| crystal | space group | case | functional | remark | result |
|---|---|---|---|---|---|
| TiSi2 | No. 70 | interstitial Ti, a < b < c axis setting | RPBE + transition-state theory with r2SCAN vibrations | the same calculation in r2SCAN missed its lab check on diffusion in compounds | log₁₀ of the defect's own diffusivity parallel to b (cm²/s, not multiplied by defect concentration) at 300 °C -9.3 |
| zinc-blende SiGe | F-43m | C on Si's site next to a vacancy of Si, an ordered alloy, charge -1, spin 1/2, about Cs symmetry, nucleus: Ge with 3 Si at 2.41 to 2.44 Å, with the most spin, mean of 2 alike | HSE06 hybrid DFT | the ground state is unsure; may be spin-contaminated; the isotropic part lacks core polarization | isotropic ⁷³Ge hyperfine constant -158 MHz; anisotropic ⁷³Ge hyperfine coupling constant b (A∥ = a + 2b) -13.5 MHz |
| adsorbate-free Co(0001) surface | - | ordered monolayer of the carboxylic acid C3H6O2 (R-COOH → RCOO* + ½ H2, R = ethyl) | BEEF-vdW on rev-vdW-DF2 geometries | not checked against measurements; a small difference, which magnifies errors | reaction energy per additional molecule as coverage goes from 3.81 to 4.76 nm⁻² (negative if favourable) -1.1 eV; reaction energy per additional molecule as coverage goes from 4.76 to 5.44 nm⁻² (negative if favourable) 0.2 eV |
| the Σ5 (430)/(100)[001] asymmetric tilt grain boundary in CsCl-type IrAl | - | - | DFT (PBEsol) | not checked against measurements | excess energy of the grain boundary per unit area 1.488 J/m² |
| Ru(0001) (clean surface) | - | tricarbonyl(trimethylenemethane)ruthenium adsorbed on a full inhibitor layer of aniline (bound by aniline → C6H6N* + ½ H2; 1.9 per nm²), surface cell area 1.57 nm² | rev-vdW-DF2//r2SCAN+rVV10 | not checked against measurements | ΔE_ads for the molecularly adsorbed state (negative = stable) -3.33 eV |
| GaAs | No. 216 | slip by 1/6[11-2] on the (111) plane, glide set, 3% tensile strain normal to the slip plane, including the work done against the constant normal stress | LDA on r2SCAN geometries | not checked against measurements | γ_usf with in-plane atomic positions held fixed and relaxation along the plane normal 1228 mJ/m²; generalised stacking fault energy at complete slip, with relaxation restricted to the normal direction 40.3 mJ/m² |
| CH3N adsorbed on the Si-terminated (10-11) surface of hexagonal MoSi2 | - | - | rev-vdW-DF2 | - | minimum bond length from adsorbed-species nitrogen to surface silicon 1.84 Å; minimum bond length from adsorbed-species nitrogen to surface molybdenum 2.24 Å; internal C-H bond length of the adsorbate 1.10 Å; internal C-N bond length of the adsorbate 1.48 Å |
| clean (-111) surface of monoclinic HfO2 | - | ordered monolayer of the phosphonic acid C6H7O3P (R-PO(OH)2 → RPO3H* + H*, R = phenyl, H* on a surface anion), surface density 2.29 molecules per nm², 1 in each cell | rev-vdW-DF2 | this kind of calculation missed its lab check; such changes were mostly too negative; protons moved, so the layer isn't quite the equation's product | work function change upon coating (vacuum level shift, no band bending) -1.42 eV |
| amorphous form of Ga2O3 | - | O atom (bonded to 3 Ga at 1.85 to 1.90 Å) (the lower in coupling of 2 such), melt-quench model no. 3, without defects | HSE06 on r2SCAN geometries | such values missed their lab check; a learned potential made the glass | ¹⁷O quadrupole coupling constant (C_Q) 4.71 MHz |
| hafnon (HfSiO4) | - | vacancy on the Hf sublattice, charge +2, spin 1, about C2 symmetry, nucleus: Si with 4 O at 1.62 to 1.63 Å, 3.38 Å from the atom with the most spin | r2SCAN on HSE06 geometries | the state is in doubt; the isotropic part lacks core polarization | ²⁹Si isotropic hyperfine coupling constant 2.29 MHz; axial component b of the ²⁹Si hyperfine tensor (A∥ = a + 2b) -0.28 MHz |
| 2H-WSe2 | P63/mmc | Mn on W's site | HSE06 hybrid DFT | less sure for a partly filled d or f shell; this method missed its lab check | trap level E_t − E_v (+/0) 0.35 eV; trap depth E_c − E_t (+/0) 1.17 eV; trap level E_t − E_v (0/-) 0.87 eV; trap depth E_c − E_t (0/-) 0.65 eV |
| interstitial O at the coincidence interface of NiAl(110) with two sheets of graphene | - | solute density one per 1.04 nm², 9:20 coincidence cell, 30° rotation, graphene strained by 0.8% and -1.2% | RPBE+D4 | the same calculation in r2SCAN missed its lab check; an idealized interface, with no sites tried inside the graphene | per-solute change in Griffith work of fracture with the solute retained on the graphene surface (Rice-Wang theory, negative if embrittling) 4.01 eV |
| interstitial oxygen in amorphous indium zinc oxide (In:Zn = 1:1) | - | at a site where it rests at charge 0 as a peroxide ion, with O bonded to Zn at 2.04 Å, In at 2.21 Å, Zn at 2.27 Å, and O bonded to Zn at 2.07 Å, In at 2.17 Å, Zn at 2.28 Å | HISS | a learned potential made the glass; not checked against measurements, and a related check on crystals missed; one site in one model | trap depth E_c − E_t (0/2-) 0.90 eV; trap level E_t − E_v (0/2-) 1.93 eV |
| Si (Fd-3m) with Ga on 1.56% of the Si sites (7.7×10²⁰ cm⁻³) | - | periodic array of neutral dopants, at the undoped r2SCAN lattice, no spin-orbit coupling | HSE06 on r2SCAN geometries | not checked against measurements | rms hole–impurity matrix element times supercell volume at momentum transfer 0.58 Å⁻¹, 0.29 eV from the band edge 79 eV Å³ |
| α-quartz SiO2 | No. 154 | vacancy on the Si sublattice, net magnetization 0 μB (q = 0), 1 μB (q = -1), metastable geometry for q = -1 | r2SCAN meta-GGA | a lower electronic state was found; one charge is never the lowest (negative U); one vibration describes it poorly; such values missed their lab check | Huang–Rhys factor in charge state 0, starting from the geometry of charge state -1 42; ħω_eff, charge state q = 0, along the 0/-1 configuration coordinate 66 meV; ħω_eff, charge state q = -1, along the 0/-1 configuration coordinate 18 meV |
| amorphous form of InGaZnO4 | - | Zn atom (bonded to 4 O; 3.94 Å from the defect) at interstitial H (charge -1; as H on metal; nearest metals In at 1.8 Å, Zn at 2.0 Å, In at 2.2 Å, In at 2.7 Å and Zn at 2.8 Å) | r2SCAN meta-GGA | not checked against measurements; a learned potential made the glass; usually not the lowest form at this charge; without the cell's charged background, about 0.2 eV higher per unit of positive charge; with the core hole its sign may differ | initial-state Zn 1s core-level shift (CLS) from the mean Zn binding energy in the defect-free film 0.06 eV; initial-state Zn 1s core-level shift (CLS) from the same atom's binding energy in the pristine structure -0.04 eV |
| InP(110) + 4.1 H/nm² (adsorbed on the bare surface) | - | 1.47 nm² supercell | r2SCAN+rVV10 | from a provisional projection | initial-state average ICOHP of the back bonds to P left unbroken, for surface In that gains 1 added H neighbors -4.89 eV; avg. ICOHP (In–P back bonds, intact), after modification, surface In bound to 1 added H -4.20 eV |
| amorphous In-Zn-O with In:Zn = 1:3 | - | O atom (bonded to 2 In and 2 Zn; 3.03 Å from the defect) at an O vacancy holding two H (charge +2; as one H on metal and a hydroxyl; the missing O was bonded to 1 In and 3 Zn; nearest metals Zn at 1.9 Å, Zn at 1.9 Å, In at 2.4 Å, Zn at 2.5 Å and Zn at 3.0 Å) | LAK on r2SCAN geometries | such values missed their lab check; a learned potential made the glass | ¹⁷O quadrupole coupling constant (C_Q) -1.60 MHz |
| formation of the NO⁺/Br⁻ ion pair in electron collisions with free BrNO molecules | - | - | ωB97M-V//ωB97X-D3(BJ) | not checked against measurements | reaction threshold energy from thermochemistry at 0 K 7.10 eV |
| hydrogen interstitial close to the amorphous HfO2/amorphous In3GaZn2O8 interface | - | on the a-In3GaZn2O8 side, 3.0 Å from interface 1, bonds: 1 O at charge +1, 1 Ga and 1 In at charge -1 | HSE06 hybrid DFT | one site in one model; this method missed its lab check | Fermi contact coupling of 1H at the atom carrying the most spin, charge state 0 1350.9 MHz |
| gaseous MoCl | - | name: molybdenum monochloride | ωB97M-V//ωB97X-D3(BJ) | not checked against measurements; a ground state's spin is unsure | adiabatic electron affinity EA_ad 1.12 eV; anion vertical detachment energy 1.29 eV |
| wurtzite AlN | P63mc | interstitial As, charge -1, no free-carrier scattering, 1e20 defects/cm³, averaged over directions | r2SCAN + T-matrix and Boltzmann transport | this method missed its lab check on dopants that give free carriers; the defect's scattering is probably a little low; rough, as an atom is too loosely held to be harmonic | κ_L (300 K, boundary MFP 20 nm) 23.4 W/m·K; κ_L (300 K, boundary MFP 100 nm) 40.6 W/m·K; κ_L (300 K, boundary MFP 1000 nm) 53.0 W/m·K |
| the reaction CH3CH(C)CH3* → CH3C(C)CH3* + H* on Al/Co-terminated CoAl(110) | - | - | rev-vdW-DF2 | - | d(C–H) at the transition state for the bond being cleaved 1.53 Å; imaginary frequency of the transition state (magnitude, rigid slab) 777 cm⁻¹; net atomic Bader charges summed over the adsorbate in the transition state -0.87 e; ZPE(TS) − ZPE(reactant state) -0.16 eV |
| cristobalite-like GeSe2 | No. 122 | As on the Ge site | r2SCAN+rVV10 with HSE06 band edges | a charge may not be stable; this method missed its lab check on levels | zero-phonon energy for electron capture at a centre of charge 0 1.24 eV; relaxation energy for electron capture in charge state 0 0.45 eV; avg. phonon energy (e⁻ capture at q = 0) 20 meV; lower bound to the Huang-Rhys S factor for electron capture at a centre in charge state 0 22.2; classical ΔE_b for nonradiative electron capture at charge 0 0.34 eV; emission FWHM at 300 K for electron capture in charge state 0 0.37 eV |
| breakdown of Al(CH3)Cl already adsorbed on Al/Sc-terminated Al3Sc(111) into AlCl* and CH3* | - | - | rev-vdW-DF2 | this method puts whole depositions too far uphill | reaction energy with each species adsorbed separately 0.38 eV |
| V_O defect in the interface region of a-HfO2 on a-InGa3Zn2O8 | - | layer: amorphous HfO2, distance from interface 1: 1.0 Å, bonded atoms: 3 Hf | TASK | one site in one model; shallow levels aren't counted; includes a wider rearrangement of the stack; a lower structure may be missing | charge state stable throughout the band gap of amorphous InGa3Zn2O8 2 e |
| gaseous MoF4(OH) | - | name: tetrafluoro(hydroxo)molybdenum | ωB97M-V//ωB97X-D3(BJ) | - | contribution of molybdenum 4d atomic orbitals to the molecular orbital that loses an electron on vertical ionization 64 %; contribution of fluorine 2p atomic orbitals to the molecular orbital that loses an electron on vertical ionization 23 %; contribution of oxygen 2p atomic orbitals to the molecular orbital that loses an electron on vertical ionization 4 %; fraction of the vertically ionized orbital outside the occupied free-atom shells 6 %; hole-orbital RMS radius (vertical ionisation) 1.3 Å |
| bixbyite In2O3 | No. 206 | W on the In site next to a vacancy on the In sublattice, charge 0, on the In site with 6 O at 2.18 Å and the In site with 6 O at 2.13 to 2.23 Å, atom: O with 1 W at 1.81 Å and 2 In at 2.25 to 2.48 Å, 1.8 Å from the defect | r2SCAN ΔSCF | such values missed their lab check | E_B(O 1s) − E_B(O 1s, perfect crystal) 0.93 eV; O 1s BE shift due to initial-state effects, relative to the perfect lattice 1.05 eV; screening contribution to the O 1s binding-energy shift with respect to the pristine crystal -0.12 eV |
| gaseous Zr(allyl)Cl3 | - | - | PBE0-D3(BJ) | - | dipole moment 3.65 D; orbital energy of the HOMO -7.28 eV; calculated HOMO-LUMO energy gap 4.56 eV; E_ZPE 192.4 kJ mol⁻¹; S⦵(298 K) 431 J/(mol K); harmonic frequency of the mode with the highest IR intensity 893 cm⁻¹ |
| bare TiN(100) | - | tricarbonyl(trimethylenemethane)ruthenium adsorbed on a full inhibitor layer of hexanethiol (bound by HexSH → C6H13S* + ½ H2; 5.6 per nm²), 1.78 nm² cell | r2SCAN+rVV10 | its electronic state is in doubt | closest approach of the molecule's O to any inhibitor H atom 2.55 Å; z(Ru, precursor) − z(top heavy atom, undisturbed layer) 3.9 Å; q_Bader of the adsorbed molecule -0.01 e |
| (2×1)-O/Mo(110) with 1/2 ML of O at 3-fold sites | - | reaction SiMe3(NMe2) → SiMe3* + NMe2* (SiMe3(NMe2) = (dimethylamino)trimethylsilane), surface cell area 1.12 nm² | r2SCAN+rVV10 | not checked against measurements | ΔE_rxn (separated reactants → adsorbed products) -1.70 eV |
| CH3CH2CH2CH2 on Ir(211) | - | - | r2SCAN+rVV10//rev-vdW-DF2 | the same calculation in rev-vdW-DF2 missed its lab check | reaction energy of formation from gaseous CH4 and gaseous H2 1.42 eV |